wurtzite GaN with Ca on 12.5% of the cation sites and Hf on 12.5% of the cation sites, stress-free, one quasi-random Ga36Ca6Hf6N48 cell, single domain by DFT (r2SCAN) (remark: not checked against measurements) → 33 component of the piezoelectric stress tensor e 1.27 C/m2, 31 component of the piezoelectric stress tensor e -0.44 C/m2, 15 component of the piezoelectric stress tensor e -0.25 C/m2, e31,f piezoelectric coefficient of a substrate-clamped film -0.99 C/m2
wurtzite AlN with Yb on 16.7% of the cation sites, stress-free, one quasi-random Al40Yb8N48 cell, single domain by r2SCAN+rVV10 (remark: not checked against measurements) → 33 component of the piezoelectric stress tensor e 1.86 C/m2, 31 component of the piezoelectric stress tensor e -0.72 C/m2, 15 component of the piezoelectric stress tensor e -0.34 C/m2, e31,f piezoelectric coefficient of a substrate-clamped film -1.50 C/m2
wurtzite Al0.67Sc0.33N with Be on 2.08% of the cation sites and O on 2.08% of the anion sites, stress-free, one quasi-random Al31Sc16BeN47O cell, single domain by DFT (r2SCAN) (remark: not checked against measurements) → 33 component of the piezoelectric stress tensor e 2.46 C/m2, 31 component of the piezoelectric stress tensor e -0.67 C/m2, 15 component of the piezoelectric stress tensor e -0.22 C/m2, e31,f piezoelectric coefficient of a substrate-clamped film -2.16 C/m2
wurtzite AlN with Be on 12.5% of the cation sites and compensating vacancies on 4.17% of the N sites, stress-free, one quasi-random Al42Be6N46 cell, single domain by DFT-PBEsol (remark: not checked against measurements) → 33 component of the piezoelectric stress tensor e 1.52 C/m2, 31 component of the piezoelectric stress tensor e -0.60 C/m2, 15 component of the piezoelectric stress tensor e -0.30 C/m2, e31,f piezoelectric coefficient of a substrate-clamped film -1.09 C/m2